| Formula | Symmetry | Case | Functional | Remark | A(¹¹⁵In) principal value (smallest in magnitude) [MHz] | Intermediate-magnitude principal value of the ¹¹⁵In hyperfine tensor [MHz] | A(¹¹⁵In) principal value (largest in magnitude) [MHz] |
|---|---|---|---|---|---|---|---|
| zinc-blende InP | - | V(In) defect, charge -1, spin 1, about C2v symmetry, nucleus: In with 4 P at 2.56 Å, 4.8 Å from the atom with the most spin, mean of 6 alike | HSE06 | a lower, rearranged state exists; the ground state is unsure; the isotropic part lacks core polarization | -6.68 | -6.80 | -7.30 |
| InGaZnO4 | #10 | nearest-neighbor H(i)–O(i) pair, Ga and Zn ordered in rows, charge 0, spin 1/2, about C1 symmetry, nucleus: In with 6 O at 2.16 to 2.24 Å, 5.07 Å from the atom with the most spin | HSE06 | this charge is never the stable one; the isotropic part lacks core polarization | -5.36 | -5.44 | -5.70 |
| bixbyite In2O3 | Ia-3 | Ti on In's site next to a vacancy of In, charge -1, spin 1/2, on the In site with 6 O at a mean 2.18 Å and the In site with 6 O at a mean 2.19 Å, about C1 symmetry, nucleus: In with 6 O at 2.10 to 2.27 Å, 2.27 Å from the atom with the most spin | HSE06 | this charge is never the stable one; the isotropic part lacks core polarization | -118 | -119 | -122 |